At the PBEsol on r²SCAN+rVV10 geometries level, perovskite SrTiO3 with 1 Y substituting for Ti and 1 H interstitial per 4 formula units (lowest arrangement found, stress-free, space group P1, pseudocubic axes a ≤ b ≤ c) (remark: not checked against measurements) shows a mean Born effective charge of Y along a of 4.81 e, a mean Born effective charge of Y along b of 3.83 e, a mean Born effective charge of Y along c of 4.89 e, a mean Born effective charge of O along a of -2.98 e, a mean Born effective charge of O along b of -2.63 e and a mean Born effective charge of O along c of -2.60 e.
According to r²SCAN, an In atom (neighbours O at 2.16, 2.16, 2.17 and 2.17 Å; nearest metal In at 3.14 Å; 1.96 Å from the defect) with the most spin in its sphere at an O vacancy (charge +1; the missing O was bonded to 3 In; nearest metals In at 2.0 Å, In at 2.1 Å, In at 2.5 Å, In at 3.4 Å and In at 3.7 Å) in amorphous In2O3 (remark: a learned potential made the glass; this form is never the stable one in HSE06) has a net s spin on the atom (in its PAW sphere) of 0.064 electrons, a net p spin on the atom (in its PAW sphere) of 0.061 electrons and a net d spin on the atom (in its PAW sphere) of 0.006 electrons.